Computed values

Ni₄AuGa₃ [P4/mmm, tetragonal], point defect V_Au⁰, 32-atom supercell, referenced to the pure elements
functional: MS-PBEl
remark: doubtful: it includes the strain energy of another functional's geometry
defect formation energy: 1.43 eV

Ba4SeTe3 [Cmmm], neutral Te vacancy (site 2 of 2), 32-atom cell
functional: DD-r²SCANH
remark: doubtful
computed widest gap near the Fermi level: 1.195 eV